Relaxed structures from a DFT study of CHOH adsorbed on Rh(100)

They can include metastable forms and reference structures, such as a clean host or a free molecule. Learned potentials proposed many of the starting structures, and made any amorphous part.

A slab (CH2ORh80), relaxed in rev-vdW-DF2 with the first 48 atoms held:
84
Lattice="10.7803 0 0 0 10.7803 0 0 0 25" pbc="T T F"
Rh 0 0 6
Rh 2.695 0 6
Rh 5.39 0 6
Rh 8.085 0 6
Rh 0 2.695 6
Rh 2.695 2.695 6
Rh 5.39 2.695 6
Rh 8.085 2.695 6
Rh 0 5.39 6
Rh 2.695 5.39 6
Rh 5.39 5.39 6
Rh 8.085 5.39 6
Rh 0 8.085 6
Rh 2.695 8.085 6
Rh 5.39 8.085 6
Rh 8.085 8.085 6
Rh 1.347 1.347 7.906
Rh 4.043 1.347 7.906
Rh 6.738 1.347 7.906
Rh 9.433 1.347 7.906
Rh 1.347 4.043 7.906
Rh 4.043 4.043 7.906
Rh 6.738 4.043 7.906
Rh 9.433 4.043 7.906
Rh 1.347 6.738 7.906
Rh 4.043 6.738 7.906
Rh 6.738 6.738 7.906
Rh 9.433 6.738 7.906
Rh 1.347 9.433 7.906
Rh 4.043 9.433 7.906
Rh 6.738 9.433 7.906
Rh 9.433 9.433 7.906
Rh 0 0 9.811
Rh 2.695 0 9.811
Rh 5.39 0 9.811
Rh 8.085 0 9.811
Rh 0 2.695 9.811
Rh 2.695 2.695 9.811
Rh 5.39 2.695 9.811
Rh 8.085 2.695 9.811
Rh 0 5.39 9.811
Rh 2.695 5.39 9.811
Rh 5.39 5.39 9.811
Rh 8.085 5.39 9.811
Rh 0 8.085 9.811
Rh 2.695 8.085 9.811
Rh 5.39 8.085 9.811
Rh 8.085 8.085 9.811
Rh 1.346 1.347 11.728
Rh 4.043 1.345 11.729
Rh 6.74 1.347 11.728
Rh 9.433 1.347 11.731
Rh 1.348 4.044 11.738
Rh 4.043 4.037 11.738
Rh 6.737 4.043 11.738
Rh 9.433 4.047 11.742
Rh 1.344 6.739 11.735
Rh 4.043 6.737 11.741
Rh 6.741 6.739 11.735
Rh 9.433 6.734 11.742
Rh 1.343 9.433 11.727
Rh 4.043 9.433 11.726
Rh 6.742 9.433 11.727
Rh 9.433 9.433 11.733
Rh 2.687 2.674 13.549
Rh 5.399 2.674 13.549
Rh 2.693 8.1 13.548
Rh 5.392 8.1 13.548
Rh 0.003 0 13.555
Rh 8.082 0 13.555
Rh 0 2.695 13.555
Rh 8.085 2.695 13.555
Rh 0.009 5.392 13.561
Rh 2.724 5.383 13.64
Rh 5.361 5.383 13.64
Rh 8.076 5.392 13.561
Rh 0.003 8.085 13.556
Rh 8.082 8.085 13.556
Rh 2.694 10.777 13.552
Rh 5.391 10.777 13.552
C 4.043 5.319 15.217
H 4.044 7.189 15.644
H 4.042 4.363 15.769
O 4.044 6.321 16.126

A slab (CH2ORh80), relaxed in rev-vdW-DF2 with the first 48 atoms held:
84
Lattice="10.7803 0 0 0 10.7803 0 0 0 25" pbc="T T F"
Rh 0 0 6
Rh 2.695 0 6
Rh 5.39 0 6
Rh 8.085 0 6
Rh 0 2.695 6
Rh 2.695 2.695 6
Rh 5.39 2.695 6
Rh 8.085 2.695 6
Rh 0 5.39 6
Rh 2.695 5.39 6
Rh 5.39 5.39 6
Rh 8.085 5.39 6
Rh 0 8.085 6
Rh 2.695 8.085 6
Rh 5.39 8.085 6
Rh 8.085 8.085 6
Rh 1.347 1.347 7.906
Rh 4.043 1.347 7.906
Rh 6.738 1.347 7.906
Rh 9.433 1.347 7.906
Rh 1.347 4.043 7.906
Rh 4.043 4.043 7.906
Rh 6.738 4.043 7.906
Rh 9.433 4.043 7.906
Rh 1.347 6.738 7.906
Rh 4.043 6.738 7.906
Rh 6.738 6.738 7.906
Rh 9.433 6.738 7.906
Rh 1.347 9.433 7.906
Rh 4.043 9.433 7.906
Rh 6.738 9.433 7.906
Rh 9.433 9.433 7.906
Rh 0 0 9.811
Rh 2.695 0 9.811
Rh 5.39 0 9.811
Rh 8.085 0 9.811
Rh 0 2.695 9.811
Rh 2.695 2.695 9.811
Rh 5.39 2.695 9.811
Rh 8.085 2.695 9.811
Rh 0 5.39 9.811
Rh 2.695 5.39 9.811
Rh 5.39 5.39 9.811
Rh 8.085 5.39 9.811
Rh 0 8.085 9.811
Rh 2.695 8.085 9.811
Rh 5.39 8.085 9.811
Rh 8.085 8.085 9.811
Rh 4.056 1.335 11.743
Rh 9.419 1.335 11.743
Rh 1.347 1.351 11.726
Rh 6.738 1.36 11.736
Rh 1.347 4.043 11.729
Rh 4.04 4.044 11.728
Rh 9.435 4.044 11.727
Rh 6.738 4.054 11.732
Rh 1.348 6.741 11.738
Rh 4.037 6.734 11.724
Rh 6.738 6.745 11.739
Rh 9.438 6.734 11.724
Rh 1.347 9.426 11.735
Rh 4.04 9.428 11.73
Rh 9.436 9.428 11.73
Rh 6.738 9.45 11.743
Rh 5.331 0.043 13.582
Rh 8.144 0.043 13.582
Rh 0 2.697 13.555
Rh 2.695 2.697 13.555
Rh 5.388 2.717 13.553
Rh 8.088 2.717 13.553
Rh 2.697 5.392 13.554
Rh 5.383 5.394 13.552
Rh 8.093 5.394 13.552
Rh 10.779 5.392 13.554
Rh 2.708 8.08 13.556
Rh 5.406 8.104 13.649
Rh 8.07 8.103 13.649
Rh 10.768 8.08 13.556
Rh 0.02 10.779 13.552
Rh 2.675 10.779 13.552
C 6.738 8.597 15.072
O 6.738 10.015 15.361
H 6.738 8.027 16.017
H 6.739 10.214 16.321

A slab (CH2ORh80), relaxed in rev-vdW-DF2 with the first 48 atoms held:
84
Lattice="10.7803 0 0 0 10.7803 0 0 0 25" pbc="T T F"
Rh 0 0 6
Rh 2.695 0 6
Rh 5.39 0 6
Rh 8.085 0 6
Rh 0 2.695 6
Rh 2.695 2.695 6
Rh 5.39 2.695 6
Rh 8.085 2.695 6
Rh 0 5.39 6
Rh 2.695 5.39 6
Rh 5.39 5.39 6
Rh 8.085 5.39 6
Rh 0 8.085 6
Rh 2.695 8.085 6
Rh 5.39 8.085 6
Rh 8.085 8.085 6
Rh 1.347 1.347 7.906
Rh 4.043 1.347 7.906
Rh 6.738 1.347 7.906
Rh 9.433 1.347 7.906
Rh 1.347 4.043 7.906
Rh 4.043 4.043 7.906
Rh 6.738 4.043 7.906
Rh 9.433 4.043 7.906
Rh 1.347 6.738 7.906
Rh 4.043 6.738 7.906
Rh 6.738 6.738 7.906
Rh 9.433 6.738 7.906
Rh 1.347 9.433 7.906
Rh 4.043 9.433 7.906
Rh 6.738 9.433 7.906
Rh 9.433 9.433 7.906
Rh 0 0 9.811
Rh 2.695 0 9.811
Rh 5.39 0 9.811
Rh 8.085 0 9.811
Rh 0 2.695 9.811
Rh 2.695 2.695 9.811
Rh 5.39 2.695 9.811
Rh 8.085 2.695 9.811
Rh 0 5.39 9.811
Rh 2.695 5.39 9.811
Rh 5.39 5.39 9.811
Rh 8.085 5.39 9.811
Rh 0 8.085 9.811
Rh 2.695 8.085 9.811
Rh 5.39 8.085 9.811
Rh 8.085 8.085 9.811
Rh 1.351 1.343 11.73
Rh 4.043 1.341 11.735
Rh 6.734 1.343 11.73
Rh 9.433 1.365 11.743
Rh 1.334 4.03 11.743
Rh 4.043 4.046 11.727
Rh 6.751 4.03 11.743
Rh 9.433 4.055 11.736
Rh 1.35 6.739 11.728
Rh 4.043 6.738 11.729
Rh 6.735 6.739 11.728
Rh 9.433 6.749 11.732
Rh 1.353 9.428 11.724
Rh 4.043 9.436 11.738
Rh 6.732 9.428 11.724
Rh 9.433 9.44 11.739
Rh 8.101 0.017 13.647
Rh 10.765 0.017 13.647
Rh 0.058 2.737 13.582
Rh 2.715 2.693 13.553
Rh 5.371 2.693 13.553
Rh 8.027 2.737 13.581
Rh 0.003 5.412 13.553
Rh 2.695 5.392 13.555
Rh 5.39 5.392 13.555
Rh 8.083 5.412 13.553
Rh 0.007 8.089 13.552
Rh 2.693 8.087 13.554
Rh 5.392 8.087 13.554
Rh 8.078 8.089 13.552
Rh 2.683 10.775 13.556
Rh 5.402 10.775 13.556
C 9.433 0.5 15.074
O 9.433 1.915 15.372
H 9.433 10.703 16.015
H 9.432 2.107 16.333
